Simulation summary

r2SCAN meta-GGA gives ScZrN2 in R-3m a ρ × λ of 10.6 10⁻¹⁶ Ω m², a best-axis resistivity scaling figure of merit ρ_0 × λ of 10.6 10⁻¹⁶ Ω m², a ρ × λ (worst-case axis) of 10.7 10⁻¹⁶ Ω m² and a charge-current spin polarization P_j (majority spin positive) of 0.00 %.
r2SCAN meta-GGA predicts that ordered ZrGe0.125Si0.875 in Cm has a ρ × λ of 33.4 10⁻¹⁶ Ω m², a best-axis resistivity scaling figure of merit ρ_0 × λ of 31.9 10⁻¹⁶ Ω m², a ρ × λ (worst-case axis) of 35.4 10⁻¹⁶ Ω m² and a charge-current spin polarization P_j (majority spin positive) of 0.00 %.
r2SCAN meta-GGA gives Y2Co3Si6 in P-3m1 a ρ × λ of 20.0 10⁻¹⁶ Ω m², a best-axis resistivity scaling figure of merit ρ_0 × λ of 15.3 10⁻¹⁶ Ω m², a ρ × λ (worst-case axis) of 51.2 10⁻¹⁶ Ω m² and a charge-current spin polarization P_j (majority spin positive) of 0.00 %.
r2SCAN meta-GGA gives LaSc2O4 in Cmcm a ρ × λ of 30.2 10⁻¹⁶ Ω m², a best-axis resistivity scaling figure of merit ρ_0 × λ of 14.5 10⁻¹⁶ Ω m², a ρ × λ (worst-case axis) of 104.4 10⁻¹⁶ Ω m² and a charge-current spin polarization P_j (majority spin positive) of 0.00 %.